First-principles data

ZnO in P63mc, inversion domain boundary of the type IDB* on (10-10), with 10×10²⁰ free electrons per cm³
functional: PBEsol on r²SCAN geometries
remark: not checked against measurements
fault energy per unit area: 168 mJ/m²

zinc telluride in F-43m, intrinsic stacking fault (ISF) on (111), ε⊥ = +3% (tension positive), energies as enthalpies at the resulting constant normal stress
functional: r²SCAN
remark: not checked against measurements
fault energy per unit area: 15.4 mJ/m²

lead(II) selenide in Fm-3m, cation-centered coherent twin boundary (CTB) on (111)
functional: PBEsol on r²SCAN geometries
remark: not checked against measurements
fault energy per unit area: 183 mJ/m²

intrinsic stacking fault on the (111) plane of an fcc Ag0.75Zn0.25 random solid solution, no segregation
functional: RPBE on r²SCAN geometries
remark: the same calculation in r2SCAN missed its lab check
stacking-fault energy γSF: 1.9 mJ/m²

the I2 stacking fault on (0001) in a random wurtzite Al0.917Y0.083N alloy, without segregation
functional: HSE06 on r²SCAN geometries
remark: the same calculation in r2SCAN missed its lab check
stacking-fault energy γSF: 301 mJ/m²

indium(III) phosphide in F-43m, extrinsic stacking fault (ESF) on (111)
functional: LDA on r²SCAN geometries
remark: not checked against measurements
fault energy per unit area: 21.3 mJ/m²

zinc(II) selenide in F-43m, (111) CTB, rotation twin, p = 10×10²⁰ cm⁻³
functional: r²SCAN
remark: not checked against measurements
fault energy per unit area: 10.0 mJ/m²

iridium in Fm-3m, hexagonal stacking inclusion, four layers thick, on (111), two-interface total
functional: RPBE on r²SCAN geometries
remark: not checked against measurements
fault energy per unit area: 761 mJ/m²

intrinsic stacking fault on (111) in a random diamond-cubic Si0.5Ge0.5 alloy, no segregation
functional: PBEsol on r²SCAN geometries
remark: the same calculation in r2SCAN missed its lab check
stacking-fault energy γSF: 47.1 mJ/m²

cadmium selenide in P63mc, intrinsic I2 fault on the (0001) plane
functional: HSE06 on r²SCAN geometries
fault energy per unit area: 1.0 mJ/m²

gallium(III) phosphide in F-43m, shifted antiphase boundary (APB) on the (110) plane, after in-plane rigid-body translation from the ideal configuration
functional: PBEsol on r²SCAN geometries
remark: not checked against measurements
fault energy per unit area: 767 mJ/m²

osmium in P63/mmc, intrinsic I2 fault on the (0001) plane, 2% biaxial tensile strain in the plane
functional: r²SCAN
remark: not checked against measurements
fault energy per unit area: 915 mJ/m²